Simulation summary

| Compound | Symmetry | Case | Functional | Remark | Result |
|---|---|---|---|---|---|
| Si(100)-(2×1) with coadsorbed OH and H (one pair per dimer, all OH along one edge of the dimer row) | - | band of the O-H stretch of OH bonded to Si (one mode per cell) at the reacting site before the step O-H* + O-MoO2Cl* → (O)2MoO2* + HCl (earlier: MoO2Cl2 binds at O-H and loses Cl as HCl), simulation cell of 1.2 nm² | PBEsol | not checked against measurements; another conformer than in r2SCAN+rVV10; rough, from few k-points | sum of the two in-plane components of the infrared intensity per cell 54 km/mol |
| hexagonal tantalum disilicide | P6<sub>2</sub>22, hexagonal | N bound to the Ta vacancy, Ta vacancy creation plus N insertion beside 4 Si, chemical potentials set by N<sub>2</sub> gas and pure tantalum | r²SCAN | not checked against measurements | solution energy without ZPE correction 4.16 eV; ZPE-corrected solution energy 4.18 eV |
| hydroxyl-terminated monoclinic HfO<sub>2</sub>(-111) with 2.3 terminal and 2.3 bridged OH per nm² | - | band of the bend of OH bonded to Hf and Zr (mixed with the Zr-O stretch of OH bonded to Hf and Zr; symmetric Hf-O stretch of OH bonded to two Hf; the lower in wavenumber of 2 such; one mode per cell) at the reacting site after the step O-H* + ZrCl4 → O-ZrCl3* + HCl, simulation cell of 1.3 nm² | r2SCAN+rVV10 | not checked against measurements; the product may have lower forms; less sure, as it couples to atoms that were held | I<sub>IR</sub> per cell (E ⊥ surface) 19 km/mol |
| a free-standing (001) film of 6 cation layers cut from polar orthorhombic (Pca21) ZrO2 | - | polar axis c, with 3 H2O taken up on each face and 1 × (H⁺ taken off on the positive face and H⁺ added on the negative face) per 27 Å² cell | one-shot HSE06 on r2SCAN+rVV10 orbitals and geometries | not checked against measurements; rough, as the bare film leaves this phase | total adsorption energy E<sub>ads</sub> of H<sub>2</sub>O per cell, referenced to the clean film (negative = exothermic) -5.467 eV |
| originally adsorbate-free (111) facet of bixbyite In<sub>2</sub>O<sub>3</sub> after an uptake of 6.8 HCl per nm² | - | reaction HCl(g) → HCl(surface, split or whole), cell area 1.78 nm² | (RPA+rSE)@PBEsol//r2SCAN+rVV10 | not checked against measurements; a rebuilt layer, which a real surface needn't reach | cumulative average reaction energy up to this coverage, starting from zero -1.42 eV |
| Hf(NH<sub>2</sub>)Br<sub>2</sub>* → Hf(NH)Br<sub>2</sub>* + H* on Hf/N-terminated HfN(100) | - | - | rev-vdW-DF2 | the barrier may be too low, as DFT didn't follow the whole path | transition-state N–H bond length for the bond being broken 1.33 angstrom; TS imaginary mode frequency with a frozen slab (absolute value) 1297 cm^-1; net QTAIM charge on the adsorbate in the transition state -0.78 e; ZPE(TS) − ZPE(reactant state) -0.17 eV |
| SiH<sub>3</sub>N(CH<sub>3</sub>)<sub>2</sub> adsorbed on the Co/Si-terminated CoSi<sub>2</sub>(110) surface | - | - | r2SCAN+rVV10//rev-vdW-DF2 | the same calculation in rev-vdW-DF2 missed its lab check on binding energies; an adsorbed state has a lower form, perhaps behind a barrier | free energy of adsorption with harmonic vibrational contributions at 200 °C and 10 Pa 0.31 eV; free energy of adsorption with harmonic vibrational contributions at 300 °C and 10 Pa 0.59 eV; free energy of adsorption with harmonic vibrational contributions at 400 °C and 10 Pa 0.86 eV |
| IrO2 | P42/mnm | Be migration by the vacancy mechanism, on Ir's site, paired with a vacancy of Ir | RPBE on r2SCAN geometries | the same calculation in r2SCAN missed its lab check; a structure wasn't relaxed in its final electronic state; a lower path may be missing | Q at fixed vacancy concentration 3.20 eV |
| the reaction Ni(iPr-dad)2(g) + 24 N2O(g) → Ni(s) + 12 CO2(g) + 4 HCN(g) + 14 H2(g) + 24 N2(g) | - | iPr-dad: 1,4-diisopropyl-1,4-diazabutadiene | optB88-vdW//rev-vdW-DF2 | this method missed its lab check, putting depositions too far uphill | ZPE-uncorrected reaction energy (electronic energies only) -46.49 eV; free energy change of the reaction at 200 °C, 1 bar of each gas -70.16 eV; free energy change of the reaction at 300 °C, 1 bar of each gas -74.24 eV; free energy change of the reaction at 400 °C, 1 bar of each gas -78.38 eV |
| reaction Ru(CH2CHCH2)2(cod)* → Ru(CH2CHCH2)2* + cod* on Ru(0001) precovered with 10.1 H per nm² | - | 1.59 nm² cell, cod: 1,5-cyclooctadiene | rev-vdW-DF2 | this method missed its lab check on clean surfaces' barriers; the search may have missed a lower arrangement of the layer; DFT didn't follow the whole path; the clean surface's value is doubtful; it binds differently on the clean surface | TS energy shift, covered minus clean surface, gas-referenced 0.32 eV |
| adsorbed SiHCl<sub>3</sub> on the silicon-terminated (111) surface of NiSi<sub>2</sub> already bearing 5.2 CH<sub>2</sub>CHCH<sub>2</sub> per square nanometer | - | A = 1.15 nm² | rev-vdW-DF2 | this method missed its lab check on clean surfaces; the surface itself rearranges; the layer has a lower arrangement that the search missed; the search may have missed a lower arrangement of the layer | adsorbate binding energy (negative = attractive) -0.43 eV; coverage-induced change in adsorption energy from the clean surface (positive if weaker) -0.04 eV |
| α-quartz silica | P3<sub>2</sub>21, trigonal | mercury dopant on a silicon site (HgSi), charge +1, spin 3/2, about C1 symmetry, nucleus: O with 2 Si at 1.60 to 1.62 Å, 2.54 Å from the atom with the most spin | DD-PBE0 on HSE06 geometries | a lower, rearranged state exists; the ground state is unsure | isotropic hyperfine parameter a for ¹⁷O -5.61 MHz; anisotropic ¹⁷O hyperfine coupling constant b (A∥ = a + 2b) -1.51 MHz; C<sub>Q</sub>(¹⁷O) -5.40 MHz; atomic spin population (Voronoi partitioning) 0.023 electrons |